[the Bethe-Salpeter equation (on r2SCAN's bands)] Cs₂Ge₂O₅ [Cc], gap: G0W0: E_b^BSE (lowest singlet exciton) = 0.920 eV
[the Bethe-Salpeter equation (on r2SCAN's bands)] TlPbBiF₆ [P3m1]: E_b^BSE (lowest singlet exciton) = 0.653 eV, energy separation from S_1 to the first bright excitonic state = 0.000 meV, total oscillator strength of the first bright excitonic transition = 1.29 per nm³, f_osc (first bright exciton, optimal polarization) = 1.9 per nm³
[the Bethe-Salpeter equation (on r2SCAN's bands)] YSbBr6 [R3]: E_b^BSE (lowest singlet exciton) = 0.818 eV, energy separation from S_1 to the first bright excitonic state = 0.000 meV, total oscillator strength of the first bright excitonic transition = 5.79 per nm³, f_osc (first bright exciton, optimal polarization) = 8.7 per nm³, ΔE_ST = 864.3 meV
[the Bethe-Salpeter equation (on r2SCAN's bands)] CsBrF₆ (cesium hexafluorobromate) [R3̄]: E_b^BSE (lowest singlet exciton) = 2.535 eV, energy separation from S_1 to the first bright excitonic state = 0.000 meV, total oscillator strength of the first bright excitonic transition = 1.09 per nm³, f_osc (first bright exciton, optimal polarization) = 1.6 per nm³, ΔE_ST = 1781.7 meV
[the Bethe-Salpeter equation (on r2SCAN's bands)] TlInSiF₆ [P3m1]: E_b^BSE (lowest singlet exciton) = 0.939 eV, energy separation from S_1 to the first bright excitonic state = 0.000 meV, splitting between the lowest singlet and the first non-dark singlet = 0.000 meV, total oscillator strength of the first bright excitonic transition = 3.18 per nm³, f_osc (first bright exciton, optimal polarization) = 9.5 per nm³, ΔE_ST = 1531.3 meV
[the Bethe-Salpeter equation (on r2SCAN's bands)] Rb₂NaYCl₆ [Fm3̄m]: E_b^BSE (lowest singlet exciton) = 1.912 eV, energy separation from S_1 to the first bright excitonic state = 418 meV, total oscillator strength of the first bright excitonic transition = 2.88 per nm³, f_osc (first bright exciton, optimal polarization) = 2.9 per nm³, ΔE_ST = 196.6 meV
[the Bethe-Salpeter equation (on r2SCAN's bands)] K₂InTaSe₄ [I4̄2m]: E_b^BSE (lowest singlet exciton) = 0.489 eV, ΔE_ST = 70.0 meV
[the Bethe-Salpeter equation (on r2SCAN's bands)] tetragonal calcium tungstate, gap: HSE06: E_b^BSE (lowest singlet exciton) = 1.542 eV, energy separation from S_1 to the first bright excitonic state = 324 meV, total oscillator strength of the first bright excitonic transition = 0.32 per nm³, f_osc (first bright exciton, optimal polarization) = 1.0 per nm³, ΔE_ST = 249.5 meV